DFT results

Crystal & System & Theory & Remark & ΔE_mix vs. isostructural 2D In3Se2S and 2D In3Te2S [meV per atom] \\
\hline
In6Te3SeS2 & two-dimensional crystal & PBEsol & doubtful: it includes the strain energy of another functional's geometry & -1.358 \\